## VTa3O10 (Pm, No. 6), at p = 2.5 GPa
DFT-PBEsol results
V/N: 13 Å3/atom

## WMoTe4 (Pmn21), -1% biaxial strain in the (001) plane
PBE+D3(BJ) results
computed band gap: 0.0 eV

## NbAlMg2O6 (R3, No. 146), R3 ordering, 77% unlike pairs
DFT-PBE results
E_rel (reference: R3 ordering, 46% unlike pairs): 25.30 meV/atom

## Ge3TiO8 (C2/m, No. 12)
DFT-PBEsol results
remark: doubtful: it includes the strain energy of another functional's geometry
heat of formation: -2.1 eV atom⁻¹